Simulation summary

monoclinic FrGdW2O8 (space group C2/c)
functional: r2SCAN+U
AFM ordering temperature (TN): 0.48 K
T_MFA: 0.83 K
ΘCW: -0.72 K
magnon bandwidth W: 0.067 meV
largest spin-wave velocity: 0.033 km s⁻¹
lowest magnon propagation speed: 0.02 km s⁻¹

olivine FePO4
functional: r2SCAN+U
AFM ordering temperature (TN): 96 K
T_MFA: 173 K
ΘCW: -277 K
magnon bandwidth W: 20 meV
largest spin-wave velocity: 7.1 km s⁻¹
lowest magnon propagation speed: 3.4 km s⁻¹
experimental value: Néel temperature 114 K (η (heterosite), magnetic susceptibility); FePO4 (trigonal, P3121): Curie-Weiss temperature -60 K

NiTeO2 (space group P1)
functional: r2SCAN+U
AFM ordering temperature (TN): 63 K
T_MFA: 98 K
ΘCW: -99 K
magnon bandwidth W: 36 meV
largest spin-wave velocity: 9.8 km s⁻¹
lowest magnon propagation speed: 5.7 km s⁻¹

pyrochlore Tl2Ru2O7
functional: r2SCAN meta-GGA
AFM ordering temperature (TN): 72 K
T_MFA: 147 K
ΘCW: -144 K
magnon bandwidth W: 65 meV